Relaxed structures from a DFT study of interstitial Na in Bi3SbTe6 (R-3m)

They can include metastable forms and reference structures, such as a clean host or a free molecule. Learned potentials proposed many of the starting structures, and made any amorphous part.

A periodic cell (Bi18NaSb6Te36, charge +1), relaxed in r2SCAN+rVV10:
61
Lattice="-4.3691 -2.5225 -10.4233 8.7383 5.045 -10.4233 0 -15.1351 0" pbc="T T T"
Bi 4.4 0 -18.994
Sb 4.346 -7.566 -18.803
Te 2.082 -13.884 -17.226
Te 4.358 -2.596 -17.157
Te 4.378 -10.021 -17.093
Te 2.23 -6.339 -17.077
Na 4.377 0.018 -15.652
Te 0.004 -5.056 -14.285
Te -0.01 -12.676 -14.176
Te 2.252 -8.822 -14.202
Te 6.515 -8.799 -14.2
Te 4.366 -5.117 -14.183
Te 4.377 -12.534 -14.102
Te 2.048 -1.269 -14.075
Te 6.649 -1.251 -14.051
Bi -2.19 -11.334 -12.496
Bi 0.044 -7.568 -12.525
Sb 4.397 -7.573 -12.474
Bi -2.147 -3.776 -12.508
Bi 2.16 -3.85 -12.454
Sb -0.066 -15.109 -12.419
Bi 2.164 -11.335 -12.424
Bi 6.605 -11.313 -12.43
Bi 6.568 -3.819 -12.442
Bi 4.335 -0.002 -12.288
Te -4.333 -17.614 -10.432
Te 2.127 -13.877 -10.408
Te -2.21 -13.83 -10.426
Te -0.004 -10.086 -10.426
Te 4.37 -10.092 -10.422
Te -2.13 -6.304 -10.445
Te 2.211 -6.348 -10.432
Te 6.555 -6.307 -10.427
Te 4.337 -2.566 -10.418
Te 0.002 -2.521 -10.43
Te 6.554 1.26 -10.426
Bi -2.156 -16.327 -8.403
Sb 4.305 -12.644 -8.434
Bi -2.171 -8.842 -8.418
Bi 2.187 -8.846 -8.357
Bi 6.541 -8.795 -8.408
Sb 0.065 -5.067 -8.446
Bi 6.506 -1.298 -8.416
Bi -0.043 -12.609 -8.333
Bi 4.363 -5.103 -8.338
Bi 2.15 -1.271 -8.346
Te -2.042 -3.769 -6.785
Te 2.23 -11.389 -6.654
Te 0.006 -7.499 -6.68
Te 2.144 -3.827 -6.654
Te 4.366 0.057 -6.673
Te -0.001 -15.122 -6.574
Te -2.25 -11.36 -6.649
Te 4.373 -7.591 -6.58
Te -0.003 -10.068 -3.85
Te 2.224 -13.834 -3.782
Te 2.135 -6.269 -3.778
Te 0.004 -2.578 -3.755
Bi 0.009 -12.554 -2.091
Sb 0.061 -5.016 -1.998
Te -0.001 -7.565 -0.004

A periodic cell (Bi18NaSb6Te36, charge +1), relaxed in r2SCAN+rVV10:
61
Lattice="-4.3691 -2.5225 -10.4233 8.7383 5.045 -10.4233 0 -15.1351 0" pbc="T T T"
Sb 4.326 -7.554 -18.776
Bi 4.434 -0.032 -18.834
Te 2.226 1.286 -17.209
Te 4.366 -10.012 -17.07
Te 2.229 -6.321 -17.078
Te 4.365 -2.521 -17.033
Te 2.255 -8.792 -14.196
Te 6.487 -8.788 -14.206
Te 4.363 -5.091 -14.199
Te 0.003 -5.038 -14.24
Te 6.621 -1.218 -14.197
Te 4.38 2.529 -14.242
Te 0.009 -12.594 -14.058
Te 2.199 -1.27 -14.058
Bi 0.03 -7.557 -12.491
Sb 4.38 -7.524 -12.496
Bi 6.577 -3.762 -12.492
Bi 6.569 3.793 -12.505
Bi -2.215 -11.338 -12.431
Bi 2.254 -11.312 -12.436
Bi -2.187 -3.856 -12.436
Bi 2.183 -3.82 -12.431
Bi 4.435 0.038 -12.437
Sb -0.022 -15.146 -12.263
Te -2.22 -13.887 -10.417
Te 0.002 -10.092 -10.425
Te 4.402 -10.067 -10.433
Te -2.158 -6.351 -10.423
Te 2.185 -6.306 -10.425
Te 6.529 -6.261 -10.426
Te -0.031 -2.544 -10.415
Te 4.368 -2.52 -10.424
Te 2.186 1.262 -10.424
Te 6.59 1.276 -10.433
Sb 4.391 2.532 -8.587
Bi -0.066 -12.65 -8.413
Bi -2.207 -8.849 -8.357
Bi 2.187 -8.792 -8.419
Bi 6.558 -8.756 -8.413
Sb -0.009 -5.088 -8.352
Bi 4.34 -5.056 -8.358
Bi 2.118 -1.299 -8.413
Bi 6.584 -1.273 -8.418
Bi -2.198 -1.27 -8.345
Te 2.168 -11.342 -6.792
Te 4.361 -0.017 -6.788
Te -2.251 -11.392 -6.652
Te 2.116 -3.82 -6.654
Te 4.368 -7.573 -6.609
Te 0.008 -7.519 -6.65
Te -2.117 -3.825 -6.643
Te -0.008 -0.005 -6.608
Na 4.371 -12.607 -5.216
Te 0.006 -10.091 -3.816
Te 2.14 -6.29 -3.772
Te 0.005 -2.6 -3.779
Te 2.148 1.24 -3.64
Sb 0.044 -5.058 -2.072
Bi -0.064 -12.581 -2.015
Te 0 -7.567 -0.001
Te 0.001 0 -0.001

A periodic cell (Bi18NaSb6Te36, charge +1), relaxed in r2SCAN+rVV10 with forces of up to 0.11 eV/Å left:
61
Lattice="-4.3691 -2.5225 -10.4233 8.7383 5.045 -10.4233 0 -15.1351 0" pbc="T T T"
Bi 4.301 -0.023 -18.866
Sb 4.36 -7.593 -18.805
Te 2.114 -13.903 -17.105
Te 4.38 -10.024 -17.112
Te 2.253 -6.33 -17.1
Te 4.358 -2.51 -17.058
Te 4.365 -12.604 -14.262
Te 0.01 -5.016 -14.276
Te -0.007 -12.644 -14.227
Te 2.251 -8.781 -14.226
Te 6.506 -8.799 -14.224
Te 4.373 -5.11 -14.229
Te 2.113 -1.206 -14.226
Te 6.499 -1.272 -14.079
Sb 0.006 -15.074 -12.526
Bi -2.192 -11.357 -12.478
Bi 2.203 -11.321 -12.51
Bi 6.521 -11.328 -12.468
Sb 4.408 -7.569 -12.527
Bi 0.061 -7.51 -12.477
Bi 2.199 -3.765 -12.535
Bi -2.115 -3.729 -12.463
Bi 4.294 0.047 -12.451
Bi 6.548 -3.846 -12.45
Te -2.186 -13.84 -10.461
Te -0.008 -10.067 -10.457
Te -2.184 -6.29 -10.457
Te 2.217 -6.279 -10.463
Te 0.036 -2.483 -10.463
Te 2.152 -13.817 -10.443
Te 4.37 -10.079 -10.449
Te 6.576 -6.339 -10.449
Te 4.365 -2.512 -10.446
Te 8.709 -2.522 -10.449
Te 6.511 1.261 -10.449
Sb 0.022 -5.022 -8.62
Bi -2.18 -16.332 -8.473
Bi 2.217 -8.832 -8.453
Bi -0.028 -12.602 -8.388
Sb 4.32 -12.586 -8.385
Bi -2.25 -8.843 -8.437
Bi 6.532 -8.838 -8.383
Bi 4.427 -5.065 -8.432
Bi 6.538 -1.252 -8.376
Bi 2.189 -1.177 -8.426
Te 0.001 -7.568 -6.819
Te 2.208 -3.751 -6.808
Te -2.209 -3.746 -6.835
Te -2.253 -11.369 -6.683
Te 2.229 -11.348 -6.682
Te 4.37 0.095 -6.671
Te -0.008 -15.12 -6.644
Te 4.364 -7.558 -6.639
Na -0.07 -5.025 -5.236
Te 2.255 -13.82 -3.801
Te -0.004 -10.063 -3.847
Te 2.193 -6.284 -3.683
Te 0.008 -2.483 -3.672
Bi 0.027 -12.582 -2.098
Sb -0.025 -5.04 -1.872
Te 0.001 -15.121 -0.036

A periodic cell (Bi36NaSb12Te72, charge +1), relaxed in r2SCAN+rVV10:
121
Lattice="-4.3691 -12.6126 10.4233 -13.1074 2.5225 10.4233 -13.1074 -2.5225 -10.4233" pbc="T T T"
Te -15.34 -3.806 -6.673
Te -15.344 -6.276 -3.757
Te -17.474 -2.592 -3.755
Te -13.089 -2.518 -3.825
Te -8.723 -2.587 -3.707
Bi -15.295 -8.84 -2.056
Sb -17.479 -5.06 -2.05
Bi -13.085 -5.042 -2.09
Bi -19.683 -1.261 -2.08
Bi -15.269 -1.262 -2.078
Sb -8.762 -5.015 -1.955
Bi -10.936 -1.262 -2.04
Bi -6.593 -1.233 -1.958
Te -19.681 -3.792 -0.051
Te -17.45 -15.122 0.028
Te -15.281 -11.345 -0.014
Te -17.475 -7.574 -0.036
Te -13.078 -7.572 -0.038
Te -8.736 -7.564 0.011
Te -15.267 -3.794 -0.05
Te -10.922 -3.784 -0.001
Te -13.109 -0.003 -0.012
Te -8.769 0.006 0.039
Te -4.371 0.006 0.038
Te -6.578 -3.774 0.05
Bi -17.475 -2.542 1.807
Sb -21.867 -2.537 1.944
Bi -19.662 -13.853 2.047
Bi -15.254 -13.845 2.034
Bi -21.848 -10.108 2.034
Sb -17.469 -10.084 1.987
Bi -13.098 -10.094 2.017
Bi -24.041 -6.305 2.04
Bi -19.695 -6.332 1.96
Bi -15.254 -6.333 1.961
Bi -10.91 -6.305 2.04
Sb -13.081 -2.552 1.952
Bi -6.577 -6.305 2.078
Bi -26.186 -2.514 2.08
Bi -8.761 -2.525 2.09
Sb -4.368 -2.508 2.051
Te -17.472 -5.114 3.647
Te -19.753 -1.262 3.597
Te -15.193 -1.28 3.611
Te -17.454 -12.524 3.722
Te -24.087 -8.864 3.732
Te -19.594 -8.856 3.704
Te -15.341 -8.858 3.704
Te -10.865 -8.865 3.728
Te -21.826 -4.967 3.701
Te -13.122 -4.977 3.708
Te -23.931 -1.282 3.726
Te -11.019 -1.311 3.748
Te -21.841 -12.605 3.805
Te -13.079 -12.595 3.781
Te -6.628 -8.874 3.757
Te -26.195 -5.04 3.819
Te -8.757 -5.049 3.825
Te -4.372 -4.976 3.756
Te -6.501 -1.291 3.758
Na -17.474 -2.513 5.206
Te -21.82 -7.552 6.601
Te -13.136 -7.583 6.644
Te -4.375 -7.575 6.62
Te -8.759 -0.004 6.605
Te -24.094 -11.306 6.666
Te -19.588 -11.305 6.666
Te -15.349 -11.315 6.695
Te -10.874 -11.322 6.722
Te -6.622 -11.323 6.721
Te -8.761 -7.656 6.704
Te -26.201 -7.633 6.675
Te -17.474 -7.638 6.705
Te -11.023 -3.762 6.699
Te -6.507 -3.762 6.674
Te -23.934 -3.733 6.675
Te -13.128 -0.078 6.724
Te -19.755 -3.762 6.808
Te -15.203 -3.781 6.824
Te -17.48 0.072 6.779
Bi -21.844 -10.058 8.336
Bi -8.768 -2.531 8.344
Sb -26.214 -10.083 8.404
Sb -17.477 -10.101 8.414
Bi -13.117 -10.085 8.408
Sb -8.746 -10.096 8.439
Bi -4.368 -10.071 8.392
Bi -15.295 -6.37 8.45
Bi -23.999 -6.303 8.354
Bi -19.662 -6.345 8.424
Bi -10.961 -6.335 8.391
Bi -6.553 -6.327 8.379
Bi -10.914 1.26 8.384
Sb -13.09 -2.508 8.478
Bi -15.257 1.289 8.467
Bi -17.479 -2.501 8.613
Te -26.209 -12.605 10.398
Te -21.841 -12.594 10.376
Te -24.016 -8.804 10.39
Te -19.661 -8.827 10.422
Te -10.934 -8.834 10.439
Te -6.554 -8.829 10.424
Te -13.115 -5.053 10.45
Te -8.765 -5.057 10.398
Te -10.924 -1.261 10.423
Te -15.307 -8.851 10.457
Te -17.482 -5.062 10.47
Te -15.273 -1.252 10.476
Bi -24.029 -11.286 12.397
Bi -19.66 -11.31 12.42
Sb -21.846 -7.556 12.432
Sb -13.11 -7.574 12.444
Bi -15.324 -11.353 12.493
Bi -10.92 -11.339 12.482
Bi -17.479 -7.597 12.511
Bi -15.272 -3.783 12.504
Te -21.848 -10.019 14.142
Te -17.503 -10.104 14.245
Te -13.123 -10.024 14.173
Te -15.229 -6.351 14.181
Te -15.237 -8.792 17.116

A periodic cell (Bi18NaSb6Te36, charge +1), relaxed in HSE06:
61
Lattice="-4.3691 -2.5225 -10.4233 8.7383 5.045 -10.4233 0 -15.1351 0" pbc="T T T"
Bi 4.395 -0.003 -19.011
Sb 4.339 -7.568 -18.809
Te 2.081 -13.893 -17.243
Te 4.355 -2.589 -17.185
Te 4.373 -10.013 -17.125
Te 2.228 -6.346 -17.11
Na 4.376 0.013 -15.649
Te 2.261 -8.812 -14.168
Te 6.511 -8.792 -14.165
Te 0.012 -5.051 -14.24
Te 4.368 -5.122 -14.152
Te -0.004 -12.682 -14.145
Te 4.381 -12.544 -14.083
Te 2.06 -1.259 -14.052
Te 6.653 -1.242 -14.034
Bi -2.183 -11.33 -12.484
Bi 0.05 -7.565 -12.514
Sb 4.401 -7.568 -12.469
Bi -2.142 -3.773 -12.5
Sb -0.051 -15.106 -12.415
Bi 2.173 -11.334 -12.418
Bi 6.605 -11.314 -12.425
Bi 2.169 -3.844 -12.443
Bi 6.571 -3.813 -12.433
Bi 4.341 0.003 -12.271
Te -4.337 -17.624 -10.433
Te 2.137 -13.878 -10.409
Te -2.206 -13.836 -10.427
Te -0.002 -10.088 -10.426
Te 4.371 -10.094 -10.423
Te -2.139 -6.302 -10.445
Te 2.207 -6.341 -10.431
Te 6.555 -6.307 -10.427
Te 4.339 -2.557 -10.418
Te 0.001 -2.522 -10.429
Te 6.554 1.261 -10.425
Bi -2.165 -16.334 -8.413
Sb 4.304 -12.644 -8.435
Bi -2.177 -8.844 -8.428
Bi 2.182 -8.848 -8.37
Bi 6.536 -8.802 -8.418
Sb 0.053 -5.072 -8.447
Bi 2.144 -1.273 -8.354
Bi 6.505 -1.3 -8.423
Bi -0.048 -12.613 -8.342
Bi 4.357 -5.105 -8.349
Te -2.052 -3.782 -6.808
Te -2.26 -11.369 -6.684
Te 2.234 -11.395 -6.689
Te 0.004 -7.494 -6.709
Te 2.13 -3.833 -6.687
Te 4.363 0.063 -6.704
Te -0.01 -15.126 -6.613
Te 4.368 -7.592 -6.623
Te 0.002 -10.065 -3.807
Te 2.24 -13.825 -3.745
Te 2.133 -6.259 -3.742
Te 0.006 -2.586 -3.724
Bi 0.014 -12.552 -2.083
Sb 0.063 -5.015 -1.997
Te -0.002 -7.563 -0.005

A periodic cell (Bi18NaSb6Te36, net moment 1 μB), relaxed in HSE06:
61
Lattice="-4.3691 -2.5225 -10.4233 8.7383 5.045 -10.4233 0 -15.1351 0" pbc="T T T"
Bi 4.397 0 -19.016
Sb 4.334 -7.565 -18.826
Te 2.091 -13.896 -17.265
Te 4.358 -2.587 -17.198
Te 4.378 -10.016 -17.145
Te 2.225 -6.345 -17.13
Na 4.374 0.006 -15.643
Te 0.007 -5.051 -14.225
Te -0.002 -12.688 -14.127
Te 4.378 -12.546 -14.074
Te 2.264 -8.817 -14.146
Te 6.513 -8.791 -14.145
Te 4.362 -5.119 -14.133
Te 2.06 -1.256 -14.031
Te 6.646 -1.239 -14.011
Bi -2.184 -11.33 -12.486
Bi 0.043 -7.567 -12.509
Sb 4.405 -7.57 -12.452
Bi -2.145 -3.771 -12.495
Sb -0.046 -15.102 -12.392
Bi 2.172 -11.332 -12.414
Bi 6.604 -11.316 -12.429
Bi 2.17 -3.843 -12.44
Bi 6.567 -3.816 -12.431
Bi 4.341 0.001 -12.264
Te -4.339 -17.618 -10.437
Te 2.134 -13.872 -10.404
Te -2.21 -13.828 -10.422
Te -0.001 -10.088 -10.427
Te 4.371 -10.095 -10.422
Te -2.134 -6.307 -10.45
Te 2.211 -6.349 -10.435
Te 6.554 -6.307 -10.427
Te 4.34 -2.562 -10.416
Te 0.001 -2.522 -10.428
Te 6.554 1.261 -10.426
Sb 4.306 -12.644 -8.451
Sb 0.046 -5.076 -8.467
Bi -2.166 -16.334 -8.416
Bi -2.174 -8.846 -8.434
Bi 2.183 -8.847 -8.368
Bi 6.54 -8.798 -8.421
Bi 4.354 -5.096 -8.358
Bi 2.147 -1.274 -8.359
Bi 6.505 -1.297 -8.422
Bi -0.042 -12.61 -8.347
Te -2.056 -3.786 -6.827
Te -2.263 -11.363 -6.707
Te 2.235 -11.391 -6.71
Te 0.002 -7.49 -6.727
Te 2.129 -3.831 -6.709
Te 4.364 0.06 -6.725
Te -0.005 -15.126 -6.63
Te 4.373 -7.593 -6.639
Te -0.004 -10.064 -3.791
Te 2.24 -13.827 -3.723
Te 2.132 -6.264 -3.723
Te 0.005 -2.583 -3.704
Bi 0.016 -12.561 -2.074
Sb 0.062 -5.013 -1.981
Te -0.002 -7.562 -0.008

A periodic cell (Bi18NaSb6Te36, charge +1), relaxed in DD-RSH-CAM:
61
Lattice="-4.3691 -2.5225 -10.4233 8.7383 5.045 -10.4233 0 -15.1351 0" pbc="T T T"
Bi 4.394 -0.005 -18.998
Sb 4.341 -7.567 -18.804
Te 2.078 -13.889 -17.219
Te 4.355 -2.597 -17.155
Te 4.373 -10.017 -17.098
Te 2.228 -6.345 -17.083
Na 4.376 0.013 -15.649
Te 0.01 -5.052 -14.275
Te -0.003 -12.682 -14.172
Te 2.257 -8.816 -14.197
Te 6.512 -8.793 -14.192
Te 4.368 -5.119 -14.179
Te 4.38 -12.536 -14.113
Te 2.054 -1.263 -14.076
Te 6.657 -1.246 -14.058
Bi -2.186 -11.332 -12.494
Bi 0.049 -7.563 -12.523
Sb 4.4 -7.569 -12.474
Bi -2.142 -3.774 -12.509
Bi 2.165 -3.846 -12.452
Sb -0.054 -15.108 -12.418
Bi 2.173 -11.334 -12.425
Bi 6.605 -11.314 -12.433
Bi 6.573 -3.814 -12.441
Bi 4.343 0.004 -12.283
Te -4.335 -17.62 -10.433
Te 2.134 -13.878 -10.409
Te -2.208 -13.834 -10.427
Te -0.002 -10.087 -10.426
Te 4.371 -10.093 -10.423
Te -2.136 -6.302 -10.445
Te 2.209 -6.344 -10.431
Te 6.555 -6.307 -10.427
Te 4.337 -2.56 -10.418
Te 0.001 -2.523 -10.429
Te 6.554 1.261 -10.425
Bi -2.161 -16.332 -8.404
Sb 4.304 -12.644 -8.434
Bi -2.177 -8.843 -8.42
Bi 2.184 -8.846 -8.36
Bi 6.535 -8.8 -8.41
Sb 0.056 -5.071 -8.445
Bi 6.505 -1.299 -8.416
Bi -0.048 -12.615 -8.333
Bi 4.357 -5.107 -8.339
Bi 2.143 -1.272 -8.345
Te -2.047 -3.778 -6.784
Te -2.257 -11.365 -6.655
Te 2.233 -11.394 -6.662
Te 0.002 -7.494 -6.683
Te 2.133 -3.831 -6.659
Te 4.364 0.062 -6.677
Te -0.008 -15.126 -6.578
Te 4.37 -7.592 -6.588
Te 2.236 -13.828 -3.774
Te 0 -10.064 -3.843
Te 2.134 -6.261 -3.769
Te 0.005 -2.585 -3.752
Bi 0.014 -12.55 -2.092
Sb 0.062 -5.015 -1.998
Te -0.002 -7.564 -0.005

A periodic cell (Bi18NaSb6Te36, net moment 1 μB), relaxed in DD-RSH-CAM:
61
Lattice="-4.3691 -2.5225 -10.4233 8.7383 5.045 -10.4233 0 -15.1351 0" pbc="T T T"
Bi 4.395 -0.004 -19.001
Sb 4.335 -7.564 -18.82
Te 2.089 -13.892 -17.238
Te 4.356 -2.6 -17.159
Te 4.38 -10.024 -17.111
Te 2.224 -6.342 -17.1
Na 4.374 0.006 -15.643
Te 0.006 -5.05 -14.265
Te -0.002 -12.685 -14.157
Te 2.26 -8.821 -14.182
Te 6.515 -8.794 -14.176
Te 4.36 -5.112 -14.167
Te 4.38 -12.534 -14.113
Te 2.054 -1.261 -14.059
Te 6.649 -1.244 -14.039
Bi -2.188 -11.331 -12.498
Bi 0.043 -7.567 -12.522
Sb 4.404 -7.572 -12.457
Bi -2.146 -3.771 -12.508
Bi 2.166 -3.846 -12.451
Sb -0.049 -15.103 -12.395
Bi 2.173 -11.33 -12.424
Bi 6.603 -11.316 -12.438
Bi 6.568 -3.817 -12.442
Bi 4.343 0.004 -12.278
Te -2.132 -6.307 -10.452
Te -4.337 -17.616 -10.437
Te 2.131 -13.872 -10.402
Te -2.211 -13.826 -10.421
Te -0.001 -10.087 -10.427
Te 4.372 -10.096 -10.421
Te 2.212 -6.351 -10.436
Te 6.554 -6.307 -10.427
Te 4.339 -2.563 -10.416
Te 0.001 -2.523 -10.428
Te 6.554 1.261 -10.426
Sb 0.049 -5.075 -8.464
Bi -2.162 -16.331 -8.406
Sb 4.306 -12.644 -8.447
Bi -2.175 -8.847 -8.424
Bi 2.187 -8.846 -8.357
Bi 6.539 -8.797 -8.41
Bi 6.506 -1.297 -8.413
Bi -0.043 -12.61 -8.334
Bi 4.353 -5.097 -8.347
Bi 2.147 -1.274 -8.346
Te -2.05 -3.78 -6.798
Te -2.26 -11.359 -6.672
Te 2.232 -11.386 -6.677
Te 0.003 -7.493 -6.697
Te 2.133 -3.83 -6.674
Te 4.368 0.054 -6.692
Te -0.004 -15.127 -6.589
Te 4.373 -7.595 -6.597
Te 2.236 -13.828 -3.759
Te -0.004 -10.062 -3.833
Te 2.135 -6.269 -3.756
Te 0.002 -2.577 -3.737
Bi 0.017 -12.56 -2.085
Sb 0.062 -5.013 -1.984
Te -0.002 -7.561 -0.008
